We ran r2SCAN+rVV10 on Ta2W6NbMo (space group Amm2) and found that its formation enthalpy is -0.07 eV/atom. We ran HSE06 on Ru2Co3PtAl6 (space group P4/mmm) (remark: doubtful) and found that its formation enthalpy is -0.75 eV/atom. When CaPb4Te2Se3 (space group Cm) is calculated with WC (remark: doubtful: it includes the strain energy of another functional's geometry), the formation enthalpy is -0.79 eV/atom. When AuSnSb (space group P-43m) is calculated with r2SCAN+D3(BJ) (remark: doubtful: it includes the strain energy of another functional's geometry), the formation enthalpy is 0.04 eV/atom.